First-principles data

At the r²SCAN level, alpha-Cu(IO$_{3}$)$_{2}$ shows a volume of 14.7 A^3/atom.